ωB97M-V/SMD//B3LYP-D4 gives the first intermediate (IM1) of the aqueous YF₂(H₂O)-OY(OH)₂(H₂O) + H₃PO₄ reaction (Y–O cleavage, Y₂O₃ cluster model) (3 further explicit waters, etchant at 1 mol/L, a path on which the metal first binds the new group; at this point: with the bond whole and a new group other than water on the metal) a Y-O Wiberg bond order (bond to the leaving group) of 0.48, an intrinsic atomic orbital charge on the central Y of 1.46 e and an intrinsic atomic orbital charge on the leaving O of -0.81 e.